{"compound": "rhombohedral Bi2Te3", "space_group": "R-3m", "method": "optB86b-vdW", "formation energy [eV per atom]": -0.22, "expt.": "formation enthalpy = -77.4 kJ/mol (298 K)"}
{"compound": "TiSb2O6(OH)2", "space_group": "C2/m", "method": "r²SCAN+rVV10", "net magnetization [μB/atom]": 0.00}
{"compound": "Hf₃O₈Sn", "space_group": "P2/c", "system": "O vacancy", "method": "r²SCAN, against HSE06's band edges", "oxygen-vacancy donor ionization energy (E_C − E_D) [eV]": 2.91, "depth of the deepest CTL from the closest band edge [eV]": 2.91, "acceptor transition level relative to the valence band maximum [eV]": 4.58}
{"compound": "BCCo₂NbW", "space_group": "Pmc2₁", "method": "DFT (PBEsol)", "G [GPa]": 187, "Young's modulus (Y) [GPa]": 475}
{"compound": "Co₂PbSnTa₂W₂", "space_group": "Pmma", "method": "r2SCAN meta-GGA", "largest atom-resolved magnetic moment [μ_B]": 1.33, "magnetization [T]": 0.00, "absolute value of the spin polarization at E_F [%]": 0.00, "lowest energy among non-FM spin configurations, referenced to FM [meV per magnetic atom]": -6}
{"compound": "Ca₄CrNi₄O₂₈P₇", "space_group": "P1", "method": "r²SCANh", "r2SCANh band gap [eV]": 2.27}
{"compound": "Ba₅PS₃", "space_group": "P2/m", "method": "r²SCAN+rVV10", "remark": "the magnetic order is undecided", "largest atom-resolved magnetic moment [μ_B]": 0.05, "magnetization [T]": 0.03}
{"compound": "C₅₆La₉", "space_group": "C2/m", "method": "r²SCAN+rVV10, for its lowest face", "surface formation energy per unit area [J/m²]": 0.40, "WF [eV]": 2.01}
{"compound": "BaSb₂Zn₂", "space_group": "Pnma", "method": "HSE06 hybrid DFT", "calculated energy gap [eV]": 0.22}
{"compound": "(001) BiO₇VW surface", "space_group": "P1̄", "method": "HSE06, as a correction to r²SCAN+rVV10", "ionisation energy calculated with HSE06 [eV]": 10.03, "HSE06 electron affinity [eV]": 6.94}
{"compound": "ScGa2Al", "space_group": "P4/mmm", "system": "(110) surface", "method": "r2SCAN meta-GGA", "surface energy γ [J/m²]": 1.21}
{"compound": "Al₃GeIr₄K", "space_group": "P4/nmm", "method": "r²SCAN+rVV10", "average volume per atom [Å^3/atom]": 16.8}
{"compound": "Mg₂₂O₂₇Ti₆", "space_group": "P2/m", "method": "DD-RSH-CAM", "calculated minimum direct energy gap less the fundamental gap with the dielectric-dependent range-separated hybrid DD-RSH-CAM [eV]": 0.05}
{"compound": "Bi3Sc9N8", "space_group": "P-3m1", "method": "r2SCAN meta-GGA", "average volume per atom [Å^3/atom]": 14.9}
{"compound": "Ba₃CuO₇ScZr", "space_group": "P4/nmm", "method": "r2SCAN meta-GGA", "mass per unit volume [g/cm^3]": 5.68, "energy above the lowest-energy combination of other phases [meV/atom]": 1, "cohesive energy [eV per atom]": 6.15}
{"compound": "O₁₀Ru₂Ta₃", "space_group": "P2₁/c", "method": "r2SCAN meta-GGA", "remark": "the magnetic order is undecided", "net magnetization [μB/atom]": 0.07}
{"compound": "Pr11Bi2V6O28(AsO4)5", "space_group": "C2", "method": "r2SCAN meta-GGA", "remark": "4f moments left out", "net magnetization [μB/atom]": 0.00}
{"compound": "F₆GeZn", "space_group": "R3̄", "method": "r2SCAN meta-GGA", "net magnetization [μB/atom]": 0.00}
{"compound": "BeMgTe₃Zn", "space_group": "P3₁", "method": "r²SCAN+rVV10", "formation energy [eV per atom]": -0.65}
{"compound": "Y4Hf6Ga2N5", "space_group": "C2/m", "method": "r2SCAN meta-GGA", "formation energy [eV per atom]": -1.34}
{"compound": "cubic Dy₂O₃", "method": "SCAN", "formation energy [eV per atom]": -3.91, "expt.": "formation enthalpy = -1865.2 kJ/mol, or -3.8663 eV/atom (cubic, 298 K)"}
{"compound": "CoO₄V", "space_group": "Cmcm", "system": "element: Co", "method": "PBEsol+U+V (U and V by linear response)", "largest atomic magnetic moment from PBEsol+U+V [μ_B]": 0.00}
{"compound": "HfTi5N4", "space_group": "C2/m", "method": "r2SCAN meta-GGA", "bulk modulus [GPa]": 216}
{"compound": "Co₃S₅Se", "space_group": "P2₁", "method": "r2SCAN meta-GGA", "formation energy [eV per atom]": -0.42}
{"compound": "(101̄2) KNbTe₂ surface", "space_group": "P6₃/mmc", "method": "r2SCAN meta-GGA", "surface energy γ [J/m²]": 0.37}
{"compound": "B₉C₃N₈", "space_group": "R3̄m", "method": "HSE06 hybrid DFT", "calculated energy gap [eV]": 1.63}
{"compound": "Be11Al2Si11P24", "space_group": "C2", "method": "LAK", "formation energy [eV per atom]": -0.47}
{"compound": "Ba₂H₂O₄", "space_group": "C2/m", "method": "r2SCAN meta-GGA", "formation energy [eV per atom]": -1.92}
{"compound": "Cd₃MnPd₄", "space_group": "P2₁/m", "method": "r2SCAN meta-GGA", "largest atom-resolved magnetic moment [μ_B]": 4.26, "magnetization [T]": 0.00, "absolute value of the spin polarization at E_F [%]": 0.00, "lowest energy among non-FM spin configurations, referenced to FM [meV per magnetic atom]": -17}
{"compound": "(0001) PtTe₂ surface", "space_group": "P3̄m1", "method": "r2SCAN meta-GGA", "DFT-r2SCAN adsorption energy of atomic hydrogen [eV]": 0.55, "r2SCAN E_ad(OOH) [eV]": 4.46, "ΔE(H*) − ΔE(OOH*) computed with r2SCAN [eV]": -3.91}
{"compound": "Ga₂HfIr₅", "space_group": "I4/mmm", "method": "DFT (PBEsol)", "bulk modulus [GPa]": 277}
{"compound": "MgO₆SiSm₂", "space_group": "P2₁/c", "method": "r2SCAN meta-GGA", "average volume per atom [Å^3/atom]": 10.6}